Simulation summary

Task: estimate the rev-vdW-DF2 result for VSnZrSe6 [P3m1].
Answer: net moment 0.12 μB/atom

Q: What does PBE give for CoNiCuAl [P4mm]?
A: The net moment is 0.42 μB/atom.

Q: What does LDA give for O1-cobalt(IV) oxide [P-3m1]?
A: The net moment is 0.21 μB/atom.

Q: What does PBEsol give for La2Co2AlAs [P4mm]?
A: The net moment is 0.15 μB/atom.

Q: What does HSE03 give for Li2MnF6 [P-31c]?
A: The net moment is 0.33 μB/atom.

Task: estimate the r2SCAN result for MnCu2Nb2O8 [C2/c].
Answer: net moment 0.23 μB/atom

Task: estimate the PBEsol result for a sheet of CrBi2S2Te2.
Answer: net moment 0.57 μB/atom

Q: What does PBE give for CoCu [Pm-3m]?
A: The net moment is 0.72 μB/atom.